First-principles data

CoMnSnTi in No. 216 | HSE | calculated band gap 0.98 eV
I5In4Rb in No. 87 | DFT-LDA | lowest zone-center optical phonon frequency (negative if imaginary) 20.00 cm⁻¹
Nb2NiGe2 in C2/m, (100) surface, 4.3 Å film | GGA-PBEsol | surface formation energy 1.99 J/m^2
anti-CdI2-type CTa2, substitutional Ga impurity at the Ta site (GaTa), 8.33% Ga | r2SCAN+SOC | mean density of states in a window of roughly ±0.4 eV centred on EF 0.296 states/eV per atom